DFT results

When the cubic InTi3(111) surface [Pm-3m] (11.9 Å film) is calculated with r2SCAN, the D(E) averaged from about 0.2 eV below to about 0.2 eV above E_F is 1.411 states/eV per atom.
When Sn2HgS3 [I4/mmm] is calculated with r2SCAN, the D(E) averaged from about 0.4 eV below to about 0.4 eV above E_F is 0.267 states/eV per atom.
When a neutral Ca vacancy in CaTiF6 [R-3] (32-atom cell) is calculated with TASK, the calculated maximum bandgap in the neighbourhood of the Fermi energy is 5.785 eV and the calculated energy of the lowest unoccupied state relative to the highest occupied state is 0.000 eV.
We ran TASK on Cd substituting for Tl in Tl2PdCl3Br [Amm2] (1 in 8) (remark: doubtful) and found that its calculated maximum bandgap in the neighbourhood of the Fermi energy is 1.646 eV.
We ran SOGGA11 on trigonal NiTi3S6 [P-31c] and found that its D(E) averaged from about 0.4 eV below to about 0.4 eV above E_F is 0.483 states/eV per atom.
When a (10-10) film of Mn2Ge (about 14 Å thick, with Ni for the outermost Mn) is calculated with PBEsol, the mean nearest-neighbour (NN) spacing is 2.392 Å, the separation of the outermost nuclei along the surface normal is 13.17 Å and the distance from a substituent to the closest unsubstituted atom of the slab is 2.264 Å.
We ran PBEsol+DMFT on the (111) surface of CrIr3 [Pm-3m] (8.7 Å film) and found that its largest lasting magnetic moment of any d shell in the paramagnetic regime is 1.752 μ_B, its largest instantaneous d-electron local moment is 2.689 μ_B and its effective mass enhancement is 1.770.
When monoclinic ZrAg2Sr2S5 [C2/m] is calculated with LDA (remark: doubtful: it includes the strain energy of another functional's geometry), the formation energy from the elements is -1.45 eV per atom.
We ran r2SCAN on an Al atom occupying a Co lattice site (Al(Co)) in orthorhombic CoSe2 (1 in 8) and found that its D(E) averaged from about 0.4 eV below to about 0.4 eV above E_F is 0.718 states/eV per atom.
When a neutral S vacancy (V(S)) (site 2 of 4) in monoclinic ZnCdS2 [Cm] (32-atom cell) is calculated with HSE06, the calculated maximum bandgap in the neighbourhood of the Fermi energy is 2.772 eV and the calculated energy of the lowest unoccupied state relative to the highest occupied state is 2.772 eV.
When the orthorhombic Ba4AsBr5(100) surface [Immm] (9.7 Å film) is calculated with WC (remark: doubtful: it includes the strain energy of another functional's geometry), the surface energy σ is 0.40 J m-2.
We ran PBEsol on the (101) surface of Ti5RhCo4 [P4/mmm] (11.5 Å film) and found that its spin polarization near the Fermi level is -1.87 %.
When a Zr atom occupying a Nb lattice site (Zr(Nb)) (site 2 of 2) in rhombohedral Al2Nb2Ti3C3 [R3m] (25% Zr) is calculated with PBEsol, the D(E) averaged from about 0.4 eV below to about 0.4 eV above E_F is 0.358 states/eV per atom.
When monoclinic MgNaCsO2 [C2/c] is calculated with HSE06, the formation energy from the elements is -1.77 eV per atom.
When the tetragonal Au2Zr(100) surface [I4/mmm] (7.1 Å film) is calculated with r2SCAN+SOC, the D(E) averaged from about 0.2 eV below to about 0.2 eV above E_F is 0.753 states/eV per atom.
When the tetragonal Nb5Ta4(100) surface [I4/mmm] (19.7 Å film) is calculated with r2SCAN, the surface energy σ is 2.56 J m-2.
We ran PBEsol on neutral antisite Au on the Pt sublattice (Au(Pt)) (site 2 of 3) in orthorhombic AuPt5Mg2 [Pbam] (32-atom cell, from the pure elements) and found that its formation energy is 0.12 eV.
We ran PBEsol on tetragonal GaMnGe [I4/mmm] and found that its D(E) averaged from about 0.2 eV below to about 0.2 eV above E_F is 0.602 states/eV per atom, its spin polarization near the Fermi level is -55.37 %, its polycrystalline shear modulus in the Voigt-Reuss-Hill approximation is 67.41 GPa, its Hill-averaged Young's modulus is 172.9 GPa, its stiffness matrix element C11 is 186.3 GPa and its stiffness matrix element C12 is 121.9 GPa.
When a neutral Li interstitial in AlVO4 [P2/c] (24-atom cell) is calculated with B3LYP, the total spin moment m_s of the cell is 1 μ_B and the largest on-site spin moment is 0.700 μ_B.
When Cd4ZnS4Se [R3m] is calculated with Stillinger-Weber (force field), the stiffness matrix element C44 is 37.01 GPa, the Poisson's ratio ν_H in the Hill approximation is 0.240, the longitudinal wave velocity of the polycrystalline aggregate is 4.894 km/s, the transverse acoustic velocity v_T in polycrystalline form is 2.862 km/s and the elastic-constant Debye temperature T_D is 325.7 K.
We ran r2SCAN on a neutral S vacancy (V(S)) (site 4 of 5) in trigonal PtSn4S10 [P-3m1] (45-atom cell, from the pure elements) (remark: doubtful: it includes the strain energy of another functional's geometry) and found that its formation energy is 1.74 eV.
We ran HSE06 on a C atom occupying a S lattice site (C(S)) in luzonite (Cu3AsS4) (1 in 16) (remark: doubtful: it includes the strain energy of another functional's geometry) and found that its substitution energy is 4.58 eV.
When a substitutional Li atom (Li(Ag)) in hcp Ag [P6_3/mmc] (4.17% Li) is calculated with optPBE-vdW (remark: doubtful), the D(E) averaged from about 0.4 eV below to about 0.4 eV above E_F is 0.240 states/eV per atom.
When a Mg atom occupying a Ga lattice site (Mg(Ga)) (site 3 of 5) in triclinic Ga5In2P3Sb4 [P1] (1 in 15) is calculated with r2SCAN, the unit-cell parameter a is 4.219 Å, the unit-cell parameter b is 4.219 Å, the c-axis length is 24.47 Å, the average distance from the impurity site to the 4 nearest atoms is 2.711 Å and the ΔV/V (per-atom volumes) is 0.536 %.